Computed values

Task: estimate the rev-vdW-DF2 result for 3R-niobium diselenide.
Answer: formation energy -0.87 eV atom⁻¹